orthorhombic Sr5Se4Te (space group Immm) was studied in hybrid DFT (HSE06), where its bulk modulus B0 equals 41 GPa.

Within PET-MAD-S 1.6 (machine-learned potential), trigonal Sr5CaAs4 (space group P-3m1) is found to have a bulk modulus B0 of 33 GPa.

Within SevenNet-0 (machine-learned potential), cubic TiMg6O8 (space group Fm-3m) is found to have a bulk modulus B0 of 128 GPa.

Within hybrid DFT (HSE06), NbCo4Al5 (space group P4/mmm) is found to have a bulk modulus B0 of 191 GPa.

orthorhombic PdCo4 (space group Immm) was studied in PET-OMat-S (machine-learned potential), where its bulk modulus B0 equals 160 GPa.

Within DFT (PBEsol), rhombohedral Al2Ga3P2N3 (space group R3m) is found to have a bulk modulus B0 of 124 GPa.

Within DFT (PBEsol), tetragonal CaNaBN2 (space group I-4m2) is found to have a bulk modulus B0 of 58 GPa.

Within EAM (force field), rhombohedral Al3PtTi2 (space group R-3m) (remark: doubtful: it relaxed to a cell whose proportions differ from the given one's by over 8%) is found to have a bulk modulus B0 of 96 GPa.